Calculated properties

Formula & Symmetry & System & Functional & Remark & Result \\
\hline
ordered Mg$_{0.6}$Hg$_{0.2}$Zn$_{0.2}$S & No. 160 & - & DFT-HSE06 & - & atomic volume 22.7 Å³ per atom \\
carbon disulphide & No. 136 & - & TASK & doubtful & electron effective mass 2.10 m_e \\
TaWGe & No. 189 & - & DFT-HSE06 & - & formation energy from the elements -0.21 eV per atom \\
BeRuSi & No. 107 & - & SevenNet-l3i5+D3(BJ) (machine-learned potential) & - & modulus of rigidity (Hill average) 80.52 GPa; aggregate Young's modulus Y (VRH) 218.0 GPa; c$_{11}$ 327.2 GPa; c$_{12}$ 196.8 GPa; c$_{13}$ 188.5 GPa; c$_{33}$ 453.2 GPa \\
RuFeNi₄ & Pmmm & - & SevenNet-0 (machine-learned potential) & - & modulus of rigidity (Hill average) 57.48 GPa; aggregate Young's modulus Y (VRH) 158.9 GPa; ν$_H$ 0.382; longitudinal wave speed c$_L$ in a polycrystal 5.672 km s⁻¹; polycrystalline shear wave velocity 2.478 km s⁻¹; Debye temperature from elastic constants 368.3 K \\
TiTa$_4$Co$_5$ & No. 123 & - & DFT-HSE06 & - & theoretical band gap 0.00 eV \\
Zr4GaSiC2 & P-6m2 & - & WC & - & atomic volume 16.2 Å³ per atom \\
SmSI & R-3m & - & LDA (VWN) & - & max. atomic spin moment m$_s$ 5.337 μB \\
CsKInBi & No. 160 & under 0.5 GPa & LAK & - & theoretical band gap 0.54 eV \\
C6H16Al2Cl4N2 & P-1 & at 1.5 GPa & TASK & - & hole effective mass m$_h$* harmonically averaged over directions 2.893 m_e \\
selenium(IV) oxide & No. 19 & under 2 GPa & DFT (LDA) & - & theoretical minimum direct energy gap 3.368 eV \\
Y3O4Br & P4/mmm & - & DFT-HSE06 & - & crystallographic density D$_x$ 4.938 g/cc; mean nearest-neighbor separation 2.354 Å; a-axis lattice constant 3.901 Å; unit cell dimension c 9.074 Å; avg. 1NN shell distance (Y site) 2.266 Å \\
TiCuAg3Al & Amm2 & - & SOGGA & - & atomic volume 15.1 Å³ per atom \\
α-tetrafluoromethane & No. 15 & - & HSE06+D3 & - & theoretical band gap 11.81 eV \\
Ni$_3$Se & No. 63 & - & DFT-PBEsol & - & N(E) within ~0.2 eV of E$_F$ 1.118 states/eV per atom \\
CsY$_2$TlTe$_4$ & No. 187 & biaxially strained by +2.4% in the (0001) plane & DFT-HSE06 & - & atomic volume 38.3 Å³ per atom \\
Al$_2$BAs$_3$ & No. 44 & sheared by +1.5% between the [001] and [100] axes & r²SCAN+D3(BJ) & - & theoretical minimum direct energy gap 1.340 eV \\
PdCo$_3$GeSi$_3$ & No. 146 & under 5 GPa & WC & - & N(E) within ~0.2 eV of E$_F$ 0.431 states/eV per atom \\
SnCd$_5$SeTe$_5$ & No. 8 & fixed SnGe$_5$SeTe$_5$ cell & DFT-HSE06 & - & theoretical band gap 0.00 eV \\
Ir2InB & Cmcm & +1% uniaxial strain along [010], other dimensions held & DFT-PBEsol & doubtful: the average over energy may be far from the value at the Fermi level itself, and can even change the other way & N(E) within ~0.2 eV of E$_F$ 0.316 states/eV per atom \\
ScBi2Se4 & R-3m & - & rVV10 & - & lowest optical-branch frequency at the BZ center (negative for an imaginary mode) 20.75 cm^-1 \\
HfVS$_3$Te & No. 156 & - & DFT-r2SCAN & - & N(E) within ~0.2 eV of E$_F$ 0.392 states/eV per atom; near-E$_F$ spin polarization 73.96 %; max. atomic spin moment m$_s$ 1.534 μB \\
PdNi5 & P-62m & - & PET-OMat-S (machine-learned potential) & without LO-TO splitting & ω$_{max}$(Γ) 270 cm^-1 \\
ordered TiCoPdGa$_{0.5}$Al$_{0.5}$ & No. 115 & - & DFT-HSE06 & - & N(E) within ~0.2 eV of E$_F$ 0.196 states/eV per atom; near-E$_F$ spin polarization 62.81 %; max. atomic spin moment m$_s$ 1.870 μB \\
Fe$_3$N$_2$ & No. 139 & antiferromagnetic order between adjacent (100) planes & DFT-PBEsol & - & atomic volume 8.8 Å³ per atom \\
SrNiPb$_2$ & No. 63 & - & SevenNet-l3i5 (machine-learned potential) & - & formation energy from the elements -0.26 eV per atom \\
selenium trioxide & No. 63 & - & HSE06+D3 & doubtful & hole effective mass m$_h$* harmonically averaged over directions 4.489 m_e \\
LuNi$_4$Ga$_2$Al & No. 166 & biaxially strained by +0.5% in the (10$\bar{1}$0) plane & MACE-MPA-0 (machine-learned potential) & - & atomic volume 14.0 Å³ per atom \\
Hf$_4$ZrTiS$_2$Se$_{10}$ & No. 1 & biaxially strained by +3% in the (001) plane & MACE-MPA-0+D3(BJ) (machine-learned potential) & - & strain energy 10.50 meV/atom; mean in-plane stress σ$_∥$ (positive = tensile) 2.192 GPa \\
SrZrIrAl & No. 216 & - & DFT-PBEsol & - & atomic volume 19.0 Å³ per atom \\
ordered Cs$_{0.5}$Rb$_{1.5}$CuSn & No. 6 & biaxially strained by -0.5% in the (010) plane & DFT-PBEsol & - & atomic volume 38.0 Å³ per atom \\
calcium ruthenium trioxide & No. 194 & - & SevenNet-l3i5 (machine-learned potential) & - & formation energy from the elements -1.67 eV per atom \\